Formula & Space group & System & Functional & Remark & Lattice thermal conductivity at 200 K [W/(m K)] & Lattice thermal conductivity at 400 K [W/(m K)] & Lattice thermal conductivity at 600 K [W/(m K)] \\
\hline
4H-carborundum & #186 & Co substitutional on Si (Co_Si), 4H, hexagonal silicon site, +1 charge state, defect density 1e20 cm⁻³, electron-phonon scattering neglected, isotropic average & r2SCAN + T-matrix and Boltzmann transport & this method missed its lab check on dopants that give free carriers; the defect's scattering is probably a little low & 426 & 164 & 108 \\
zinc-blende BP & F-43m & Ta on B's site, neutral, 2 unpaired electrons, 1e20 defects/cm³ & PBEsol (partly with r2SCAN force constants) + T-matrix and Boltzmann transport & the same calculation in r2SCAN missed its lab check; leaves out scattering by the defect's spin or reorientation; from a small supercell, whose images affect the defect strongly & 134 & 86.9 & 68.7 \\